## bare β-Si3N4(0001), surface Si atom (bonded to 3 N, and to O of the adsorbate; 0.2 Å below the adsorbate-free surface's top heavy atom; one of 2 alike) beside reacted hexafluoroacetylacetone (enol) (split into C5HF6O2 (on N and Si) and H (on N)), coverage 0.67 per nm²
r2SCAN+rVV10 results
remark: the surface is metastable, as it has a lower form; other products may be lower
minimum bond distance r$_{min}$(Si–N): 1.69 Å
longest Si–N bond length: 1.79 Å
length of the Si-O bond to the adsorbed species: 1.63 Å